{"compound": "4H-SiC", "space_group": "P63mc", "system": "S on C's site next to a vacancy of C, on the hexagonal site of C and the hexagonal site of C, net spin 1 μB at charge +1 and 0 μB at charge 0", "method": "HSE06", "transition level ε(0/+1) measured from the VBM [eV]": 1.66, "transition level ε(0/+1) measured down from the CBM [eV]": 1.48}
{"compound": "ordered In0.25Al0.75P", "space_group": "P-43m, No. 215", "system": "Pd interstitial, an ordered alloy", "method": "G₀W₀@r2SCAN + r2SCAN relaxation energies", "remark": "a lower state may be missing; less sure for a partly filled d or f shell; the host's gap may be too narrow; not converged with the cell's size; not checked against measurements", "transition level ε(0/+1) measured from the VBM [eV]": 0.26}
{"compound": "ordered Mg0.5Zn0.5O", "space_group": "Pmc21, No. 26", "system": "P incorporated on the Mg sublattice, an ordered alloy", "method": "HSE06", "remark": "may be too deep; the host's gap may be too narrow; a less sure level", "transition level ε(+2/+3) measured from the VBM [eV]": 3.11, "transition level ε(+2/+3) measured down from the CBM [eV]": 0.75, "transition level ε(+1/+2) measured from the VBM [eV]": 3.38, "transition level ε(+1/+2) measured down from the CBM [eV]": 0.48}
{"compound": "Si2CN4", "space_group": "Aea2, No. 41", "system": "Cr interstitial", "method": "HSE06", "remark": "a lower state may be missing; less sure for a partly filled d or f shell; the host's gap may be too narrow; this method missed its lab check", "transition level ε(+1/+2) measured from the VBM [eV]": 2.47, "transition level ε(+1/+2) measured down from the CBM [eV]": 3.31, "transition level ε(0/+1) measured from the VBM [eV]": 3.34, "transition level ε(0/+1) measured down from the CBM [eV]": 2.45}
{"compound": "rutile TiO2", "system": "Cr incorporated on the Ti sublattice, net spin 0 μB at charge +2 and 1 μB at charge +1", "method": "r2SCAN", "remark": "depends on the cell's size; the host itself traps this carrier about as well; this method missed its lab check", "transition level ε(+1/+2) measured from the VBM [eV]": 0.29, "transition level ε(+1/+2) measured down from the CBM [eV]": 1.93}
{"compound": "monoclinic ZrO2", "system": "Ti incorporated on the Zr sublattice, net spin 1 μB at charge -1 and 2 μB at charge -2", "method": "HSE06", "transition level ε(−2/−1) measured from the VBM [eV]": 5.14, "transition level ε(−2/−1) measured down from the CBM [eV]": 0.15}
{"compound": "zinc substituted on the Sn sublattice and paired with a neighbouring S vacancy in free-standing 1T-SnS2 monolayer", "method": "HSE06", "remark": "the same atoms are lower as another defect; an unsure charge correction; such values missed their lab check", "transition level ε(0/+2) measured from the VBM [eV]": 0.61, "transition level ε(0/+2) measured down from the CBM [eV]": 1.92, "vacuum-referenced (+2/0) charge transition level [eV]": -6.84}
{"compound": "rutile SnO2", "space_group": "P42/mnm, No. 136", "system": "complex of F incorporated on the O sublattice and Ga incorporated on the Sn sublattice, in its lowest form at each charge", "method": "HSEsol", "remark": "not checked against measurements", "transition level ε(0/+1) measured from the VBM [eV]": 0.29, "pressure derivative of the (+1/0) level position above the valence-band maximum [meV/GPa]": -7, "pressure coefficient of the energy separation from the (+1/0) level up to the CBM [meV/GPa]": 60}
{"compound": "wurtzite GaN", "system": "complex of In incorporated on the Ga sublattice and the H interstitial, net spin 1 μB at charge 0 and 0 μB at charge -1, in a metastable form at charge 0", "method": "HISS", "remark": "one charge is never the lowest (negative U); the pair isn't bound at some charges; this method missed its lab check", "transition level ε(−1/0) measured from the VBM [eV]": 2.28, "transition level ε(−1/0) measured down from the CBM [eV]": 1.78}
{"compound": "interstitial O in amorphous Ga2O3", "system": "at a site where it rests at charge 0 as a peroxide ion, with O bonded to Ga at 2.14 Å, Ga at 2.16 Å, and O bonded to Ga at 1.84 Å", "method": "DD-PBE0", "remark": "a learned potential made the glass; not checked against measurements, and a related check on crystals missed; a single hole may be bound too weakly; one site in one model; a lower form of another sort isn't counted", "transition level ε(−2/−1) measured from the VBM [eV]": 1.93}
{"compound": "β-Si3N4", "space_group": "P63/m", "system": "Ti on Si's site next to a vacancy of N, on the N site with 3 Si neighbours at a mean 1.73 Å, net spin 0 μB at charge -1 and 1 μB at charge -2, in a metastable form at charge -2", "method": "DD-r2SCAN", "transition level ε(−2/−1) measured from the VBM [eV]": 4.62, "transition level ε(−2/−1) measured down from the CBM [eV]": 2.33}
{"compound": "ordered Hf0.5Zr0.5O2", "space_group": "P21, No. 4", "system": "Zn incorporated on the Zr sublattice, an ordered alloy", "method": "HSE06", "remark": "the host's gap may be too narrow", "transition level ε(−2/0) measured from the VBM [eV]": 1.40, "transition level ε(−2/0) measured down from the CBM [eV]": 4.33}
{"compound": "ordered In0.25Al0.75As", "space_group": "P-43m, No. 215", "system": "Fe interstitial, an ordered alloy", "method": "r2SCAN with HSE06 band edges", "remark": "a lower state may be missing; less sure for a partly filled d or f shell", "transition level ε(+1/+2) measured from the VBM [eV]": 0.58, "transition level ε(+1/+2) measured down from the CBM [eV]": 1.57, "transition level ε(0/+1) measured from the VBM [eV]": 1.40, "transition level ε(0/+1) measured down from the CBM [eV]": 0.75}
{"compound": "ordered ZnSe0.25S0.75", "space_group": "P-43m, No. 215", "system": "Si incorporated on the S sublattice, an ordered alloy", "method": "HSE06", "remark": "the host's gap may be too narrow", "transition level ε(−2/−1) measured from the VBM [eV]": 2.45, "transition level ε(−2/−1) measured down from the CBM [eV]": 0.59}
{"compound": "orthorhombic Sb2Se3", "space_group": "Pnma", "system": "interstitial Cl", "method": "HSE06", "remark": "a lower state may be missing; the guest may have taken a host atom's site; this method missed its lab check", "transition level ε(+1/+3) measured from the VBM [eV]": 0.38, "transition level ε(+1/+3) measured down from the CBM [eV]": 1.06, "transition level ε(−1/+1) measured from the VBM [eV]": 0.76, "transition level ε(−1/+1) measured down from the CBM [eV]": 0.68}
{"compound": "InGaZnO4", "space_group": "P2/m, No. 10", "system": "complex of Li incorporated on the Zn sublattice and N incorporated on the O sublattice, with its cations ordered, on the O site with 2 Ga + 2 Zn neighbours at a mean 2.03 Å, net spin 0 μB at charge 0 and 1 μB at charge -1, in a metastable form at charge 0", "method": "HISS", "remark": "one charge is never the lowest (negative U); a lower electronic state was found; this method missed its lab check", "transition level ε(−1/0) measured from the VBM [eV]": 0.51, "transition level ε(−1/0) measured down from the CBM [eV]": 3.53}